DFT results

Compound & Space group & System & Method & Remark & Result \\
\hline
InAl$_7$N$_8$ & No. 8 & Al-site W, ordered compound, not a random alloy, Wyckoff site 4b, 4 × N at d$_{avg}$ = 1.90 Å & DD-RSH-CAM & - & distance from the W atom to its nearest neighbour, N (charge +3) 1.85 Å; displacement of the W atom from the lattice site (charge +3) 0.04 Å; distance from the W atom to its nearest neighbour, N (charge +2) 1.89 Å; displacement of the W atom from the lattice site (charge +2) 0.08 Å; distance from the W atom to its nearest neighbour, N (charge +1) 1.98 Å; displacement of the W atom from the lattice site (charge +1) 0.16 Å \\
lutetium-doped Hf$_{0.5}$Zr$_{0.5}$O$_2$, antipolar orthorhombic phase (Pbca), 6.25% of cation sites doped, 1.56% of oxygen sites vacant as compensation & - & stress-free, Hf$_{15}$Zr$_{15}$Lu$_2$O$_{63}$ SQS supercell, one configuration & r2SCAN+rVV10 & - & volume per cation site 33.53 Å³ \\
gas-phase reaction TeMe2 → TeMe + Me & - & - & a collision-limit estimate on CCSD(T)//PBE0-D3(BJ) & not checked against measurements; spin-orbit coupling is treated only roughly & log10 of an upper bound on the high-pressure rate constant in s⁻¹ (200 °C) -6.6; log10 of an upper bound on the high-pressure rate constant in s⁻¹ (300 °C) -2.4; log10 of an upper bound on the high-pressure rate constant in s⁻¹ (400 °C) 0.6 \\
TiSi$_2$ & No. 70 & C54, lattice parameters b < a < c, under purely uniaxial tensile stress in the [110] direction & PBEsol & not checked against measurements & engineering tensile strain at the peak stress 19.7 % \\
F on O's site in a stack of amorphous HfO2 and amorphous SiO2 between TiN(001) electrodes with 1.7 more O per nm² & - & 2.1 Å from the electrode's outer plane at interface 2 (with the amorphous SiO2), at a site bonded to 1 Si + 1 Ti, 8.6×10¹³ per cm² & r2SCAN & one site in one model & number of Bader electrons that the electrode gains from the defect 0.45; length of the F atom's shortest bond, to Si 1.63 Å; Bader charge of the F atom -0.89 e \\
a-HfO$_2$ with OH coverage of 6.7 nm⁻² & - & surface Hf atom (bonded to 6 O, and to N of the adsorbate; 3.2 Å below the adsorbate-free surface's top heavy atom) beside intact adsorbed SiMe2(NMe2)2, adsorbate coverage of 0.84 per nm² & PBEsol ΔSCF on r2SCAN+rVV10 geometries & its lab check passed, but had no case like this; one small patch, and a learned potential made the glass; less sure for a transition metal in a compound & core-level Hf 4f7/2 binding-energy shift (relative to the substrate's own line) 0.23 eV \\
gaseous Mg(SH)2 & - & name: bis(sulfanyl)magnesium & CCSD(T)//ωB97X-D3(BJ) & not checked against measurements & vertical ionization energy 9.71 eV; adiabatic ionization energy 9.42 eV; vertical electron affinity 0.36 eV; adiabatic electron affinity 0.92 eV; anion vertical detachment energy 1.62 eV \\
wurtzite GaN & P63mc & Ti on Ga's site, charge 0, spin 1/2, about Cs symmetry, nucleus: Ga with 4 N at 1.94 to 1.96 Å, 3.23 Å from the atom with the most spin, mean of 2 alike & HSE06 & the isotropic part lacks core polarization & principal ⁶⁹Ga hyperfine value (smallest in size) 41.0 MHz; principal ⁶⁹Ga hyperfine value (middle in size) 41.9 MHz; principal ⁶⁹Ga hyperfine value (largest in size) 47.8 MHz \\
aqueous [Ni(H2O)6]³⁺ & - & octahedral, doublet & ωB97M-V/SMD//B3LYP-D4 with no outer waters & - & intrinsic atomic orbital charge on Ni 1.63 e; mean intrinsic atomic orbital charge per water ligand 0.23 e; intrinsic atomic orbital charge on the most positive H 0.469 e; spin population on Ni 0.87 \\
Si-substituted anatase TiO$_2$ (1 Si on Ti sites per 8 formula units) & - & -2% biaxially strained (101) film, Cm structure & PBEsol & not checked against measurements & lowest zone-center optical phonon (24-atom cell, no LO-TO splitting) 65 cm-1; highest zone-center optical phonon (24-atom cell, no LO-TO splitting) 852 cm-1 \\
interstitial oxygen in amorphous indium gallium zinc oxide (In:Ga:Zn = 10:1:1) & - & site geometry at q = 0: peroxide, O(1)–In 2.13, 2.20 Å, O(2)–In 2.14, 2.29, 2.47 Å & DD-PBE0 & a learned potential made the glass; not checked against measurements, and a related check on crystals missed; a single hole may be bound too weakly; one site in one model & transition level below conduction band (0/-1) 1.01 eV; transition level below conduction band (-1/-2) 1.11 eV; transition level above valence band (0/-1) 1.79 eV; transition level above valence band (-1/-2) 1.68 eV \\
amorphous Al2O3 with 7.2 OH per nm² & - & reaction OH* + Hacac → acac* + H2O (Hacac = acetylacetone (enol)), 1.11 nm² cell, gas at 10 Pa & transition-state theory on rev-vdW-DF2//r2SCAN+rVV10 & this method missed its lab check on sticking probabilities; one patch of a glass that a learned potential made; other bonds change too; the slab has a lower form & log10 of the net rate per site in s⁻¹, ignoring competing reactions (150 °C) 3.3; log10 of the net rate per site in s⁻¹, ignoring competing reactions (250 °C) 3.0; log10 of the net rate per site in s⁻¹, ignoring competing reactions (350 °C) 2.6; log10 of the net rate per site in s⁻¹, ignoring competing reactions (450 °C) 2.2 \\
atomic Cl adsorbed on bare Cu(111) & - & coverage 1.14 per nm² & vdW-DF2 & - & shortest bond from adsorbate Cl to surface Cu 2.48 Å \\
NbAs & No. 109 & free-standing (001) slab, 0.59 nm thick,, 4 atomic planes, different top and bottom terminations (top: Nb), ordered array of 8.3 Cl adatoms per nm² on the upper surface & RPBE on rescaled r2SCAN geometries & - & density of states at the Fermi level (per atom of the conductor) 0.693 states/(eV atom) \\
conversion of H$_2$O and Si(OH)(OSiH$_3$)$_2$(NHSiH$_3$) to SiH$_3$(OH) and Si(OH)$_2$(OSiH$_3$)(NHSiH$_3$) in an aqueous medium & - & solutes in molecular (undissociated) form, 1 M in pure water, implicit solvation only & PBE0-D3(BJ)/SMD//B3LYP-D4 & checked against only a few measurements & Gibbs energy of reaction at 25 °C 5.5 kJ/mol \\
bare W(110) & - & reaction Hf(OiPr)4 → Hf(OiPr)3* + OiPr* (Hf(OiPr)4 = tetraisopropoxohafnium) at a full inhibitor layer of acetylacetone (enol) (bound by Hacac → C5H7O2* + ½ H2; 2.7 per nm²), 1.48 nm² cell, gas at 10 Pa & transition-state theory on optB88-vdW//r2SCAN+rVV10 & not checked against measurements; an unconfirmed saddle; with estimated vibrations & log10 of the rate constant of the reaction from the adsorbed state in s⁻¹ (250 °C) -17.7 \\